DFT (PBEsol) predicts that Ag3Cu3Al2 in Pm (on the lattice of Ag3Cu3Sn2) has a DOS near E_F (about ±0.2 eV) of 0.331 states/eV per atom.
optB88-vdW predicts that OsSi in No. 221 (remark: doubtful) has a DOS near E_F (about ±0.2 eV) of 0.150 states/eV per atom.
DFT (r2SCAN) predicts that Heusler TiCo2Mn in Fm-3m (remark: doubtful) has a DOS near E_F (about ±0.2 eV) of 0.349 states/eV per atom, an average v_F of 4.036 10⁵ m/s, a spin polarization near the Fermi level of 78.50 %, a modulus of rigidity (Hill average) of 95.74 GPa, a VRH-averaged elastic modulus E of 240.6 GPa and a second-order elastic constant C11 of 256.0 GPa.
WC predicts that SmSbTe in No. 129 (+0.75% shear strain between [110] and [001]) has a DOS near E_F (about ±0.2 eV) of 2.691 states/eV per atom, a spin polarization near the Fermi level of 81.98 % and a largest on-site spin moment of 5.455 μB.
PBE+D3(BJ) predicts that YTe₃ in No. 63 has a DOS near E_F (about ±0.2 eV) of 0.236 states/eV per atom.
DFT (r2SCAN) predicts that ScTaFe₂ in No. 225 (on the lattice of TiTaFe2) (remark: doubtful) has a DOS near E_F (about ±0.2 eV) of 0.165 states/eV per atom.
optB86b-vdW predicts that AgCuIn2 in Pmmm has a DOS near E_F (about ±0.2 eV) of 0.304 states/eV per atom and an average v_F of 10.51 10⁵ m/s.
revPBE+D3(BJ) gives Si₄GeCSn₂ in No. 8 (+1.5% biaxial strain in the (001) plane, other dimensions held) a DOS near E_F (about ±0.2 eV) of 0.103 states/eV per atom.
PW91 gives HfAuTeSe in No. 160 (at 8 GPa) a DOS near E_F (about ±0.2 eV) of 0.591 states/eV per atom and an average v_F of 5.034 10⁵ m/s.
DFT (LDA) predicts that Ta₂Nb₂C₃ in No. 139 has a DOS near E_F (about ±0.2 eV) of 0.393 states/eV per atom.
SCAN gives NbMo in No. 166 a DOS near E_F (about ±0.2 eV) of 0.835 states/eV per atom.
rSCAN predicts that Pt₂ZnAg in No. 123 (-1% biaxial strain in the (001) plane) (remark: doubtful) has a DOS near E_F (about ±0.2 eV) of 0.439 states/eV per atom and an average v_F of 6.069 10⁵ m/s.
WC+SOC gives B2 RuAl in Pm-3m (+2.4% uniaxial strain along [110]) a DOS near E_F (about ±0.2 eV) of 0.806 states/eV per atom and an average v_F of 5.364 10⁵ m/s.
DFT (PBEsol) predicts that Ni₃Ru₄ in No. 139 has a DOS near E_F (about ±0.2 eV) of 1.280 states/eV per atom.
DFT (LDA) predicts that LiNiH₂ in No. 123 (at 10 GPa) has a DOS near E_F (about ±0.2 eV) of 0.163 states/eV per atom and an average v_F of 7.554 10⁵ m/s.
r2SCAN+D3(BJ) predicts that AgCuSnBi in No. 25 has a DOS near E_F (about ±0.2 eV) of 0.404 states/eV per atom.